crystal & symmetry & system & method & remark & substitution energy [eV] \\
\hline
kotulskite (palladium monotelluride) & - & palladium-site silicon (Si_{Pd}), 1 in 16 & SG4 & doubtful: it includes the strain energy of another functional's geometry & 1.32 \\
L1₁-ordered CuPt & - & platinum-site gold (Au_{Pt}), 1 in 16 & r2SCAN & doubtful & 0.47 \\
Y2RuIr3Si4 & P-4m2 & Sn substituting for Si (site 2 of 3), 1 in 16 & LDA & doubtful: it includes the strain energy of another functional's geometry & 1.83 \\
chalcopyrite CuBS2 & - & copper-site rhenium (Re_{Cu}), 1 in 8 & PBEsol & - & 4.00 \\
monoclinic In3Sr7O2 & P2/m & indium-site iron (Fe_{In}) (next to 2 In and 10 Sr), 1 in 6 & PBEsol & - & 3.21 \\
tetragonal molybdenum digermanide & - & germanium-site sodium (Na_{Ge}), 1 in 18 & rev-vdW-DF2 & doubtful: it includes the strain energy of another functional's geometry & 1.74 \\
monoclinic Sn5MgTe6 & C2/m & tin-site gallium (Ga_{Sn}) (site 2 of 3), 1 in 15 & PBEsol & doubtful & 0.38 \\
trigonal CuZr6Te2 & P31m & tellurium-site selenium (Se_{Te}), 1 in 12 & PET-OMat-S (machine-learned potential) & - & -0.42 \\
tetragonal AlCoY2 & P4/mmm & aluminum-site tin (Sn_{Al}), 1 in 8 & PBEsol & - & -0.69 \\
tetragonal calcium tungsten oxide & I41/amd & oxygen-site fluorine (F_{O}), 1 in 24 & r2SCAN & - & 0.92 \\
tetragonal platinum monosulfide & P42/m & platinum-site zirconium (Zr_{Pt}) (site 1 of 3), 1 in 16 & PET-OMat-S (machine-learned potential) & - & -2.17 \\
kesterite Cu2ZnSnSe4 & I-4 & Si substituting for Cu (site 1 of 2), 1 in 8 & PET-OMat-S (machine-learned potential) & - & 1.78 \\